Crystal; System; Method; Remark; Result
bare monoclinic-phase HfO2 (-111) substrate; Cl atom (bonded to 2 Hf of the surface) of reacted SOCl2 (split into ClOS (on Hf and O) and Cl (on Hf)), adsorbed at an areal density of 0.76/nm²; r2SCAN on r2SCAN+rVV10 geometries; other products may be lower; "Bader charge on Cl in the ground state -0.67 e; Bader charge of Cl with the core hole (hole charge included) 0.02 e; adsorbate's uptake of Bader electrons in response to core ionisation (overstates the charge transfer) 0.24"
NH-terminated TiN(111) (1 ML of NH on the sites of the next N layer); "Cl atom (bonded to Hf; accepting 2 H bonds from N; one of 4 alike) of intact adsorbed HfCl4, adsorbed at an areal density of 1.08/nm²"; r2SCAN on r2SCAN+rVV10 geometries; an idealized termination; "Bader charge on Cl in the ground state -0.66 e; Bader charge of Cl with the core hole (hole charge included) 0.03 e; adsorbate's uptake of Bader electrons in response to core ionisation (overstates the charge transfer) 0.39"
H-covered Si(100)-p(2×1) with all dimers doubly occupied (one H per dimer Si); "Cl atom (bonded to Mo; Cl-Mo 2.25 Å; one of 2 alike) of intact adsorbed MoOCl4, adsorbed at an areal density of 0.85/nm²"; r2SCAN on r2SCAN+rVV10 geometries; "partly dissociated, with a bond stretched by over 18%; at best metastable, as a reacted form is lower; a bond of the surface opens"; "Bader charge on Cl in the ground state -0.48 e; initial-state Cl 2p3/2 CLS range over like atoms (max − min) 0.09 eV"
low-cristobalite SiO2 (101) facet carrying trimethylsilyloxy groups at 2.4/nm² and OH at 2.4/nm²; "Cl atom (bonded to Mo; accepting an H bond from O; one of 2 alike) of intact adsorbed MoCl5, adsorbed at an areal density of 0.61/nm²"; r2SCAN on r2SCAN+rVV10 geometries; one of several forms of this termination; "Bader charge on Cl in the ground state -0.51 e; Bader charge of Cl with the core hole (hole charge included) 0.06 e; adsorbate's uptake of Bader electrons in response to core ionisation (overstates the charge transfer) 0.17"
bare W(110); "Cl atom (bonded to Ti, and to W of the surface; one of 4 alike) of intact adsorbed TiCl4, coverage 0.88 per nm²"; r2SCAN on r2SCAN+rVV10 geometries; at best metastable, as a reacted form is lower; "Bader charge on Cl in the ground state -0.64 e; Bader charge of Cl with the core hole (hole charge included) -0.08 e; adsorbate's uptake of Bader electrons in response to core ionisation (overstates the charge transfer) 0.61; initial-state Cl 2p3/2 CLS range over like atoms (max − min) 0.29 eV"
bare GaN(10-10); Cl atom (bonded to Cl, and to Ga of the surface) of intact adsorbed Cl2, coverage 1.01 per nm²; r2SCAN on r2SCAN+rVV10 geometries; "at best metastable, as a reacted form is lower; less sure, as electrons probably drifted into a level that the hole pulls down"; "Bader charge of Cl with the core hole (hole charge included) 0.23 e; adsorbate's uptake of Bader electrons in response to core ionisation (overstates the charge transfer) 0.48"
clean anatase-TiO2(101) slab; Cl atom (bonded to Cl) of intact adsorbed Cl2, adsorbed at an areal density of 0.86/nm²; r2SCAN on r2SCAN+rVV10 geometries; -; Bader charge on Cl in the ground state 0.03 e